{"formula": "K2SnBr4", "sg": "C2/m", "case": "(100) surface, film 6.2 angstroms in thickness", "xc": "N12", "remark": "doubtful: it includes the strain energy of another functional's geometry", "surface energy γ [J/m^2]": 0.1}
{"formula": "FrSeO2F", "sg": "P21/m", "case": "(010) surface, 16.5 Å film", "xc": "rev-vdW-DF2", "remark": "doubtful: it includes the strain energy of another functional's geometry", "surface energy γ [J/m^2]": 0.2}